First-principles data

compound  symmetry  theory  remark  excess enthalpy over a mechanical mixture of P63/mmc SiO2 and P63/mmc SnO2 [meV per atom]
Sn3SiO8  P3m1, #156  DFT (PBEsol)  doubtful: the cell and its end members may not have kept one structure  43.25